Task: estimate the HSE06 result for orthorhombic CrRu$_2$MgZn in Pmmn.
Answer: DOS within ~0.4 eV of E$_F$ 0.299 states/eV per atom

Q: What does TPSSh give for BaCaBiBr in R-3m?
A: The theoretical E$_g$ is 2.42 eV.